Simulation summary

When a Zn atom (bonded to 4 O; 3.52 Å from the defect) at interstitial H (charge -1; as H on metal; nearest metals Zn at 1.7 Å, In at 1.8 Å, In at 2.8 Å, In at 2.8 Å and Ga at 3.4 Å) in non-crystalline In–Ga–Zn oxide with [In]:[Ga]:[Zn] = 3:1:2 is calculated with HSE06 on r2SCAN geometries (remark: such values missed their lab check; a learned potential made the glass; usually not the lowest form at this charge), the electric quadrupole interaction constant C_Q(⁶⁷Zn) is -17.9 MHz.
When a Zn atom (bonded to 4 O; 2.89 Å from the defect) at interstitial H (charge -1; as H on metal; nearest metals Zn at 1.6 Å, Zn at 2.0 Å, Zn at 2.7 Å, Zn at 2.9 Å and Zn at 3.0 Å) in amorphous Ga-Zn oxide (Ga:Zn = 1:2) is calculated with HSE06 on r2SCAN geometries (remark: such values missed their lab check; a learned potential made the glass; usually not the lowest form at this charge; includes a lasting rearrangement of the glass), the electric quadrupole interaction constant C_Q(⁶⁷Zn) is 23.7 MHz.